| formula | case | functional | remark | bond dissociation energy D_0 [eV] |
|---|---|---|---|---|
| gas-phase dissociation Ir(C5Me5)(cod) → Ir(cod) + C5Me5 | cod: 1,5-cyclooctadiene | r²SCAN-D4//ωB97X-D3(BJ) | not checked against measurements | 4.79 |